DFT results

Formula  Case  Method  Remark  Reactive chemisorption energy, gas-phase reference (negative = exothermic) [eV]
Br<sub>2</sub>/m-HfO<sub>2</sub>(-111) (clean surface)  coverage 0.76 per nm², reacted: split into Br (on Hf) and Br (on O), 1 Br-Br bond opened  r²SCAN+rVV10  not checked against measurements; other products may be lower  -1.19